## C + Lu system (two neutral atoms in free space), energy: CM frame, scattering: classical, potential: repulsive part, state: lowest found
scalar-relativistic r2SCAN results
remark: not checked against measurements
momentum-transfer cross section at 100 eV: 2.53 Å²
momentum-transfer cross section at 300 eV: 1.54 Å²
momentum-transfer cross section at 1000 eV: 0.766 Å²
momentum-transfer cross section at 3000 eV: 0.359 Å²

## Ca + Tc system (two neutral atoms in free space), energy: CM frame, scattering: classical, potential: repulsive part, state: lowest found
scalar-relativistic MP2 results
remark: not checked against measurements; less sure, as one determinant describes the pair poorly; far from CCSD(T), as second order isn't enough
momentum-transfer cross section at 100 eV: 3.83 Å²
momentum-transfer cross section at 300 eV: 2.41 Å²
momentum-transfer cross section at 1000 eV: 1.31 Å²
momentum-transfer cross section at 3000 eV: 0.647 Å²

## B + Rh system (two neutral atoms in free space), energy: CM frame, scattering: classical, potential: repulsive part, state: lowest found
scalar-relativistic ωB97M-V results
remark: not checked against measurements
momentum-transfer cross section at 100 eV: 2.25 Å²
momentum-transfer cross section at 300 eV: 1.34 Å²
momentum-transfer cross section at 1000 eV: 0.620 Å²
momentum-transfer cross section at 3000 eV: 0.269 Å²

## an isolated pair of neutral N and Ag atoms, lowest electronic state found, classical scattering by the repulsive part of the potential, by centre-of-mass energy
scalar-relativistic CCSD(T) results
remark: not checked against measurements
momentum-transfer cross section at 100 eV: 2.60 Å²
momentum-transfer cross section at 300 eV: 1.55 Å²
momentum-transfer cross section at 1000 eV: 0.785 Å²
momentum-transfer cross section at 3000 eV: 0.351 Å²

## Mg + Ir system (two neutral atoms in free space), energy: CM frame, scattering: classical, potential: repulsive part, state: lowest found
scalar-relativistic r2SCAN results
remark: not checked against measurements
momentum-transfer cross section at 100 eV: 3.75 Å²
momentum-transfer cross section at 300 eV: 2.30 Å²
momentum-transfer cross section at 1000 eV: 1.19 Å²
momentum-transfer cross section at 3000 eV: 0.600 Å²

## an isolated pair of neutral S and Os atoms, lowest electronic state found, classical scattering by the repulsive part of the potential, by centre-of-mass energy
scalar-relativistic PBE0 results
remark: not checked against measurements
momentum-transfer cross section at 100 eV: 3.95 Å²
momentum-transfer cross section at 300 eV: 2.52 Å²
momentum-transfer cross section at 1000 eV: 1.36 Å²
momentum-transfer cross section at 3000 eV: 0.697 Å²

## F + Si system (two neutral atoms in free space), energy: CM frame, scattering: classical, potential: repulsive part, state: lowest found
scalar-relativistic CCSD(T) results
remark: not checked against measurements
momentum-transfer cross section at 100 eV: 2.08 Å²
momentum-transfer cross section at 300 eV: 1.17 Å²
momentum-transfer cross section at 1000 eV: 0.478 Å²
momentum-transfer cross section at 3000 eV: 0.191 Å²

## Ni + As system (two neutral atoms in free space), energy: CM frame, scattering: classical, potential: repulsive part, state: lowest found
scalar-relativistic PBE0 results
remark: not checked against measurements
momentum-transfer cross section at 100 eV: 3.55 Å²
momentum-transfer cross section at 300 eV: 2.29 Å²
momentum-transfer cross section at 1000 eV: 1.25 Å²
momentum-transfer cross section at 3000 eV: 0.631 Å²

## Kr + Cs system (two neutral atoms in free space), energy: CM frame, scattering: classical, potential: repulsive part, state: lowest found
scalar-relativistic LDA results
remark: not checked against measurements
momentum-transfer cross section at 100 eV: 6.00 Å²
momentum-transfer cross section at 300 eV: 3.53 Å²
momentum-transfer cross section at 1000 eV: 1.86 Å²
momentum-transfer cross section at 3000 eV: 0.975 Å²

## Al + Zr system (two neutral atoms in free space), energy: CM frame, scattering: classical, potential: repulsive part, state: lowest found
scalar-relativistic r2SCAN results
remark: not checked against measurements
momentum-transfer cross section at 100 eV: 3.84 Å²
momentum-transfer cross section at 300 eV: 2.17 Å²
momentum-transfer cross section at 1000 eV: 1.04 Å²
momentum-transfer cross section at 3000 eV: 0.488 Å²

## an isolated pair of neutral K and Lu atoms, lowest electronic state found, classical scattering by the repulsive part of the potential, by centre-of-mass energy
scalar-relativistic r2SCAN results
remark: not checked against measurements
momentum-transfer cross section at 100 eV: 4.30 Å²
momentum-transfer cross section at 300 eV: 2.59 Å²
momentum-transfer cross section at 1000 eV: 1.39 Å²
momentum-transfer cross section at 3000 eV: 0.723 Å²

## Sc + Cs system (two neutral atoms in free space), energy: CM frame, scattering: classical, potential: repulsive part, state: lowest found
scalar-relativistic CCSD(T) results
remark: not checked against measurements
momentum-transfer cross section at 100 eV: 5.14 Å²
momentum-transfer cross section at 300 eV: 3.02 Å²
momentum-transfer cross section at 1000 eV: 1.50 Å²
momentum-transfer cross section at 3000 eV: 0.755 Å²

## an isolated pair of neutral Na and Mo atoms, lowest electronic state found, classical scattering by the repulsive part of the potential, by centre-of-mass energy
scalar-relativistic Hartree-Fock results
remark: not checked against measurements
momentum-transfer cross section at 100 eV: 3.56 Å²
momentum-transfer cross section at 300 eV: 1.94 Å²
momentum-transfer cross section at 1000 eV: 0.956 Å²
momentum-transfer cross section at 3000 eV: 0.448 Å²

## Li + V system (two neutral atoms in free space), energy: CM frame, scattering: classical, potential: repulsive part, state: lowest found
scalar-relativistic PBE0 results
remark: not checked against measurements
momentum-transfer cross section at 100 eV: 1.55 Å²
momentum-transfer cross section at 300 eV: 0.741 Å²
momentum-transfer cross section at 1000 eV: 0.295 Å²
momentum-transfer cross section at 3000 eV: 0.106 Å²

## an isolated pair of neutral Be and V atoms, lowest electronic state found, classical scattering by the repulsive part of the potential, by centre-of-mass energy
scalar-relativistic LDA results
remark: not checked against measurements
momentum-transfer cross section at 100 eV: 1.69 Å²
momentum-transfer cross section at 300 eV: 0.887 Å²
momentum-transfer cross section at 1000 eV: 0.360 Å²
momentum-transfer cross section at 3000 eV: 0.138 Å²

## an isolated pair of neutral Mn and Xe atoms, lowest electronic state found, classical scattering by the repulsive part of the potential, by centre-of-mass energy
scalar-relativistic ωB97M-V results
remark: not checked against measurements
momentum-transfer cross section at 100 eV: 4.68 Å²
momentum-transfer cross section at 300 eV: 2.86 Å²
momentum-transfer cross section at 1000 eV: 1.51 Å²
momentum-transfer cross section at 3000 eV: 0.791 Å²

## Zr + Tc system (two neutral atoms in free space), energy: CM frame, scattering: classical, potential: repulsive part, state: lowest found
scalar-relativistic CCSD(T) results
remark: not checked against measurements; less sure, as one determinant describes the pair poorly
momentum-transfer cross section at 100 eV: 4.39 Å²
momentum-transfer cross section at 300 eV: 2.98 Å²
momentum-transfer cross section at 1000 eV: 1.73 Å²
momentum-transfer cross section at 3000 eV: 0.904 Å²

## Na + La system (two neutral atoms in free space), energy: CM frame, scattering: classical, potential: repulsive part, state: lowest found
scalar-relativistic r2SCAN results
remark: not checked against measurements
momentum-transfer cross section at 100 eV: 3.91 Å²
momentum-transfer cross section at 300 eV: 2.21 Å²
momentum-transfer cross section at 1000 eV: 1.12 Å²
momentum-transfer cross section at 3000 eV: 0.527 Å²

## I + Xe system (two neutral atoms in free space), energy: CM frame, scattering: classical, potential: repulsive part, state: lowest found
scalar-relativistic r2SCAN results
remark: not checked against measurements
momentum-transfer cross section at 100 eV: 6.63 Å²
momentum-transfer cross section at 300 eV: 4.04 Å²
momentum-transfer cross section at 1000 eV: 2.20 Å²
momentum-transfer cross section at 3000 eV: 1.15 Å²

## isolated neutral Li–Li atom pair, energy: CM frame, scattering: classical, potential: repulsive part, state: lowest found
scalar-relativistic CCSD(T) results
remark: not checked against measurements; less sure, as one determinant describes the pair poorly
momentum-transfer cross section at 100 eV: 0.602 Å²
momentum-transfer cross section at 300 eV: 0.212 Å²
momentum-transfer cross section at 1000 eV: 0.0490 Å²

## an isolated pair of neutral Si and Ge atoms, lowest electronic state found, classical scattering by the repulsive part of the potential, by centre-of-mass energy
scalar-relativistic CCSD(T) results
remark: not checked against measurements
momentum-transfer cross section at 100 eV: 3.13 Å²
momentum-transfer cross section at 300 eV: 1.83 Å²
momentum-transfer cross section at 1000 eV: 0.941 Å²
momentum-transfer cross section at 3000 eV: 0.436 Å²

## Li + Ni system (two neutral atoms in free space), energy: CM frame, scattering: classical, potential: repulsive part, state: lowest found
scalar-relativistic ωB97M-V results
remark: not checked against measurements
momentum-transfer cross section at 100 eV: 1.42 Å²
momentum-transfer cross section at 300 eV: 0.730 Å²
momentum-transfer cross section at 1000 eV: 0.301 Å²
momentum-transfer cross section at 3000 eV: 0.117 Å²

## Al + Sb system (two neutral atoms in free space), energy: CM frame, scattering: classical, potential: repulsive part, state: lowest found
scalar-relativistic r2SCAN results
remark: not checked against measurements; the basis may hold a barely bound electron too tightly
momentum-transfer cross section at 3000 eV: 0.565 Å²

## Br + Rh system (two neutral atoms in free space), energy: CM frame, scattering: classical, potential: repulsive part, state: lowest found
scalar-relativistic ωB97M-V results
remark: not checked against measurements
momentum-transfer cross section at 100 eV: 4.51 Å²
momentum-transfer cross section at 300 eV: 2.95 Å²
momentum-transfer cross section at 1000 eV: 1.63 Å²
momentum-transfer cross section at 3000 eV: 0.852 Å²